When electrons in Ba3GeO5 in P-43m is calculated with r2SCAN + SOC, the 600 K Seebeck coefficient when doped to 1e+18 carriers per cubic centimeter is -471 uV/K, the 600 K Seebeck coefficient when doped to 1e+19 carriers per cubic centimeter is -277 uV/K and the 600 K Seebeck coefficient when doped to 1e+20 carriers per cubic centimeter is -108 uV/K.